Simulation summary

Formula, Space group, Case, Functional, Result
MnS, -, isolated sheet, GGA-PBE, density of electronic states g(E) within roughly 0.2 eV on either side of the Fermi level 0.619 states/eV per atom; spin polarization near the Fermi level -21.05 %; maximum site-projected spin moment 1.343 Bohr magnetons
Ag3Hg, Pm-3m, -, GGA-PBEsol, density of electronic states g(E) within roughly 0.2 eV on either side of the Fermi level 0.257 states/eV per atom; average Fermi velocity 13.21 10⁵ m/s; VRH shear modulus G 28.01 GPa; Hill-averaged Young's modulus 77.41 GPa; C11 129.2 GPa; C12 99.27 GPa